At the r²SCAN level, ordered Zr3Mo0.5W1.5 (Amm2) shows a formation energy of 0.2 eV/atom.

At the PBEsol level, Hf3TaMn2Au18 (I4mm) shows a formation energy of -0.1 eV/atom.

At the r²SCAN level, Pt2Ni (I41/amd) shows a formation energy of -0.1 eV/atom.

At the HSE06 level, Sc6NiGa5 (Cmmm) (remark: doubtful: it includes the strain energy of another functional's geometry) shows a formation energy of -0.6 eV/atom.

According to PET-OMat-S (machine-learned potential), W4Cr9 (R-3m) has a formation energy of 0.1 eV/atom.

At the vdW-DF-cx level, ScIrBi (F-43m) (remark: doubtful: it includes the strain energy of another functional's geometry) shows a formation energy of -0.6 eV/atom.

According to r²SCAN, Y2Ag2TeS3 (Cm) has a formation energy of -1.4 eV/atom.

At the PET-OMat-S (machine-learned potential) level, Al2SiS (I-42d) shows a formation energy of -0.4 eV/atom.